the reaction Ti(CH3)(Cp)* → Ti(Cp)* + CH3* on Si/Ti-terminated C54-TiSi2(131) (axes a < b < c) was studied in RPBE//rev-vdW-DF2, where its activation energy (Ea) relative to the adsorbed reactant state equals 1.05 eV.